m-hafnium(IV) oxide, Sn–Si defect pair (Sn_Hf–Si_Hf), charge -2, C1 symmetry, atom: the defect's Si, with 4 O as neighbours
functional: DFT-r2SCAN
remark: the structure may be metastable in r2SCAN
ωE (stiffest axis, all other atoms clamped): 621 cm⁻¹
Einstein wavenumber along the intermediate principal axis (all other atoms fixed): 596 cm⁻¹
Einstein wavenumber along the softest principal axis (all other atoms fixed): 556 cm⁻¹

diamond cubic elemental silicon, F–Ge defect pair (Fᵢ–Ge_Si), charge -1, C3v symmetry, atom: the defect's F, with 1 Si as neighbours
functional: RPBE at r2SCAN's lattice
remark: may depend on the cell's size and k-points
ωE (stiffest axis, all other atoms clamped): 228 cm⁻¹

alpha-quartz silicon(IV) oxide, interstitial O, charge +1, C1 symmetry, atom: the defect's O, with 1 O and 1 Si as neighbours
functional: HSE06 at r2SCAN's lattice
ωE (stiffest axis, all other atoms clamped): 990 cm⁻¹

beta-trisilicon tetranitride [P6₃/m, hexagonal], Al at the Si position, charge -1, Cs symmetry, atom: the defect's Al, with 4 N as neighbours
functional: PBEsol at r2SCAN's lattice
ωE (stiffest axis, all other atoms clamped): 534 cm⁻¹

4H-carborundum, O–O defect pair (Oᵢ–Oᵢ), 4H polytype, charge -2, Cs symmetry, atom: the defect's O nearest to C, with 1 C and 2 Si as neighbours
functional: DFT-r2SCAN
ωE (stiffest axis, all other atoms clamped): 979 cm⁻¹
Einstein wavenumber along the intermediate principal axis (all other atoms fixed): 652 cm⁻¹
Einstein wavenumber along the softest principal axis (all other atoms fixed): 229 cm⁻¹